{"formula": "Na6Po2O", "sg": "P-3m1, no. 164", "xc": "r²SCAN shifted to the HSE06 gap+SOC", "refractive index for 589 nm light polarised normal to the c axis": 2.51, "c-axis refractive index at 589 nm": 2.58}